Computed values

Mo3 S1 Te7 Ti1 (space group Pm), neutral vacant Te site (site 7 of 7), 24-atom simulation cell
functional: DFT (LDA)
near-Fermi-level density of states (DOS, window half-width ≈ 0.4 eV): 0.557 states/eV per atom

As1 Ga2 Sb1 (space group Pmn2_1), Zn replacing Ga (site 3 of 4), 1 out of 16
functional: DFT (r2SCAN)
ΔE_sub: 0.5 eV

(001) Ba2 Ir1 O4 surface (space group I4/mmm), 13.2 Å thick layer
functional: DFT (r2SCAN)
nearest-neighbor distance averaged over all atoms: 2.228 Å
separation of the film's two opposite outermost atomic planes: 10.78 Å
shortest interatomic distance: 2.012 Å

(100) Cu2 Ho1 Si2 surface (space group I4/mmm), 7.8 Å thick layer
functional: DFT (PBEsol)
near-Fermi-level density of states (DOS, window half-width ≈ 0.2 eV): 1.486 states/eV per atom
DOS spin polarization near E_F: -72.02 %
highest spin moment of any atom: 3.667 μB

As1 Ba2 N1 Zn1 (space group P2_1/m)
functional: PBEsol+D3(BJ)
remark: doubtful
orientationally averaged effective hole mass (harmonic average): 0.244 m_e

(110) Al1 Co1 Pd1 Sc1 surface (space group F-43m), 4.3 Å thick layer
functional: DFT (PBEsol)
near-Fermi-level density of states (DOS, window half-width ≈ 0.2 eV): 0.664 states/eV per atom
highest spin moment of any atom: 0.000 μB

Cd4 Hg3 S5 Se2 (space group Cm), As replacing S (site 4 of 5), 1 out of 15
functional: MS-B86bl
calculated energy gap between occupied and unoccupied states: 0.000 eV

akimotoite (MgSiO3) (space group R-3), Ir substituting for Mg, 1 in 14
functional: DFT (r2SCAN)
unit-cell parameter a: 4.733 Å
cell parameter along the c axis: 13.70 Å
average of the 6 shortest interatomic distances from the doping site: 2.164 Å
change in average atomic volume: 1.121 %

Rh2Al5 (space group P63/mmc), Cd substituting for Al (next to 6 Al and 6 Rh), 1 in 20
functional: MACE-MPA-0 (machine-learned potential)
ΔE_sub: 1.5 eV

MgSiPAs (space group I212121)
functional: DFT (PBEsol)
formation energy: -0.3 eV/atom

(010) Ni1 P1 Ta1 surface (space group Pnma), 5.3 Å thick layer
functional: TM
near-Fermi-level density of states (DOS, window half-width ≈ 0.2 eV): 0.853 states/eV per atom

(11-20) Ge1 Hg1 Se1 surface (space group P3m1), 3.9 Å thick layer
functional: MS0
electron affinity χ: 3.9 eV